First-principles data

According to PBEsol, a neutral Rh interstitial in hcp Rh in P63/mmc (36-atom cell, from the pure elements) (remark: doubtful) has a defect formation enthalpy ΔH_f of 7.66 eV.
According to HSE06, a neutral vacant silicon site (5-fold site) in ZnPd4Y2Si3 in #115 (30-atom cell, from the pure elements) (remark: doubtful: it includes the strain energy of another functional's geometry) has a defect formation enthalpy ΔH_f of 1.63 eV.
According to mBEEF, Au10PdCu in #12 (remark: doubtful: it includes the strain energy of another functional's geometry) has a formation energy per atom of -0.05 eV atom⁻¹.
At the vdW-DF2 level, In substituting for Sc in Sc2BiSe in R-3m (1 in 14) (remark: doubtful: it includes the strain energy of another functional's geometry) shows a substitutional energy of 1.71 eV.